Computed values

Within LDA, ordered Al<sub>0.5</sub>Ga<sub>0.5</sub>Ge<sub>2</sub>Sb (space group I-4) (remark: doubtful: it includes the strain energy of another functional's geometry) is found to have a mixing energy relative to GaGe<sub>2</sub>Sb and AlGe<sub>2</sub>Sb in the I-42d structure of 1.053 meV/atom.